HfZrNbN3 (I4mm), +1% (001) biaxial strain; GGA-PBEsol; volume: 11 Å³ per atom